{"formula": "Fe5Al3", "sg": "Im-3m, no. 229", "case": "under biaxial strain of +2% in the (001) plane, other dimensions fixed", "xc": "HSEsol", "net spin moment [μB/atom]": 1.6}
{"formula": "Mg2GeS4", "sg": "Fd-3m", "xc": "hybrid DFT (HSE06)", "E_f [eV atom⁻¹]": -1.0}
{"formula": "C6H2Cl2O4", "sg": "P21/c", "case": "-2% biaxial strain in the (001) plane", "xc": "DFT (r2SCAN)", "hole conductivity effective mass (directional harmonic mean) [m_0]": 3.442}
{"formula": "PbMg4S3Se2", "sg": "Imm2, no. 44", "xc": "r2SCAN+rVV10", "remark": "doubtful", "hole conductivity effective mass (directional harmonic mean) [m_0]": 2.088}